amorphous InGaZnO4 (a-InGaZnO4), O atom (bonded to 3 In and 1 Ga; 3.54 Å from the defect) at interstitial H (charge +1; as a hydroxyl; nearest metals Zn at 2.3 Å, Zn at 2.4 Å, Zn at 2.5 Å, In at 2.5 Å and In at 2.7 Å) / HSE06 on r²SCAN geometries (remark: such values missed their lab check; a learned potential made the glass) / quadrupole coupling C_Q of ¹⁷O 2.30 MHz